rhombohedral B4C (R-3m) by rev-vdW-DF2 → shortest B-B distance 1.712 Å, shortest B-C distance 1.659 Å, shortest C-C distance 1.331 Å
rhodium boride (Rh5B4) (P63/mmc) by rev-vdW-DF2 (remark: has imaginary modes) → shortest B-B distance 2.197 Å, shortest B-Rh distance 2.072 Å, shortest Rh-Rh distance 2.721 Å
(20-23)[1-210] symmetric tilt grain boundary in AlB2-type TiB2 by DFT (r2SCAN) → shortest B-B distance 1.71 Å, shortest B-Ti distance 2.21 Å, shortest Ti-Ti distance 2.43 Å
hafnium boride (HfB12) (Fm-3m) by rev-vdW-DF2 → shortest B-B distance 1.672 Å, shortest B-Hf distance 2.738 Å
platinum boride (Pt2B) (P63/mmc) by rev-vdW-DF2 → shortest B-B distance 2.932 Å, shortest B-Pt distance 2.193 Å, shortest Pt-Pt distance 2.788 Å
tantalum boride (Ta2B) (I4/mcm) by rev-vdW-DF2 (remark: has imaginary modes) → shortest B-B distance 2.438 Å, shortest B-Ta distance 2.474 Å, shortest Ta-Ta distance 2.733 Å
hexagonal TaB2 by rev-vdW-DF2 → shortest B-B distance 1.785 Å, shortest B-Ta distance 2.437 Å, shortest Ta-Ta distance 3.092 Å
IrB (Cmcm) by rev-vdW-DF2 → shortest B-B distance 2.290 Å, shortest B-Ir distance 2.106 Å, shortest Ir-Ir distance 2.811 Å
rhombohedral MoB2 by rev-vdW-DF2 → shortest B-B distance 1.739 Å, shortest B-Mo distance 2.216 Å, shortest Mo-Mo distance 3.010 Å
Cr23C6-type Ni23B6 by rev-vdW-DF2 → shortest B-B distance 3.322 Å, shortest B-Ni distance 2.068 Å, shortest Ni-Ni distance 2.364 Å
zirconium boride (ZrB2) (P6/mmm), AlB2 structure, sheared on the (10-10) plane in the [-12-10] direction, all other stresses zero by DFT (r2SCAN) → shortest B-B distance (among the unstrained crystal's neighbours, at the highest stress) 1.69 Å, longest B-B distance (among the unstrained crystal's neighbours, at the highest stress) 2.14 Å, shortest Zr-B distance (among the unstrained crystal's neighbours, at the highest stress) 2.48 Å, longest Zr-B distance (among the unstrained crystal's neighbours, at the highest stress) 2.62 Å